DFT (r2SCAN) run on Sn8C7Ge (space group No. 156), +1.6% (0001) biaxial strain, out-of-plane dimension fixed finished: D(E) averaged from about 0.4 eV below to about 0.4 eV above EF = 0.115 states/eV per atom